DFT results

Interstitial Co in diamond cubic Si (Fd-3m) (charge +1, spin 1, about Td symmetry, nucleus: Si with 4 Si at 2.35 to 2.36 Å, 4.52 Å from the atom with the most spin, mean of 12 alike) was studied in r2SCAN on HSE06 geometries, where its atomic spin population (Voronoi partitioning) equals 0.009 electrons.